Computed values

A neutral manganese vacancy in Mn$_2$Pt$_6$B (space group Fm$\bar{3}$m, No. 225) was studied in r²SCAN, where its change in net magnetic moment per vacancy equals -4.8 μ_B.
Within GGA-PBEsol, WNi12Sn2Te2 (space group Amm2) is found to have a modulus of elasticity in shear of 51 GPa and a modulus of elasticity in tension of 129 GPa.
Within r2SCAN+rVV10, a neutral selenium vacancy in Ba$_3$PbSe$_4$ (space group Pm$\bar{3}$m, No. 221) (Se-rich) is found to have a defect formation energy of 3.82 eV.
CsPd$_2$Si$_2$ (space group I4/mmm, No. 139) was studied in r²SCAN, where its modulus of elasticity in shear equals 11 GPa and its modulus of elasticity in tension equals 31 GPa.
LiInF$_4$ (space group Pbcn, No. 60) was studied in HSE, where its computed energy gap equals 6.65 eV.
Within r2SCAN+U+rVV10, CuNO3 (space group Cc) is found to have a modulus of elasticity in shear of 8 GPa and a modulus of elasticity in tension of 23 GPa.
Within r²SCAN, AgCd$_2$AlS$_4$ (space group I$\bar{4}$2m, No. 121) is found to have a minimum swap energy ΔE$_{swap}$ over pairs of unlike atoms of 0.37 eV.
Hf2N3H2 (space group R-3m) was studied in r2SCAN+D4, where its bulk modulus B$_0$ equals 91 GPa.
Within r²SCAN, Cu$_{27}$Se$_{16}$ (space group P2, No. 3) is found to have a volume of 16.9 Å3/atom.
Within r2SCAN+rVV10, K$_3$Al$_{12}$O$_4$N$_{10}$(001) surface (space group P$\bar{4}$2m, No. 111) is found to have a workfunction of 2.35 eV.
LaI (lanthanum monoiodide) (space group P$\bar{6}$m2, No. 187) (face: (0 0 1)) was studied in r²SCAN, where its average surface energy of the equilibrium crystal shape equals 0.51 J/m^2, its equilibrium morphology flatness equals 1.2, its elongation of the Wulff shape equals 1, its sphericity of the Wulff shape equals 0.94, its formation energy E$_f$ of 5 nm NPs equals -1.084 eV per atom and its {0001} Wulff area fraction equals 19 %.
Within a search for surface states (r2SCAN), Mg$_2$GaPN$_4$ (space group Pmn2$_1$, No. 31) (face: (0 1 0)) is found to have a computed surface band gap of 2.33 eV.